{"formula": "diamond cubic Si", "case": "pair made of a substitutional S impurity and O in an interstitial position, charge +1, spin 1/2, about C1 symmetry, nucleus: Si with 4 Si at 2.35 to 2.36 Å, 3.66 Å from the atom with the most spin", "xc": "DD-PBE0 on HSE06 geometries", "remark": "the isotropic part lacks core polarization", "isotropic part of the ²⁹Si hyperfine tensor [MHz]": -27.6, "axial spin-dipolar term b of the ²⁹Si A-tensor (A∥ = a_iso + 2b) [MHz]": -2.13}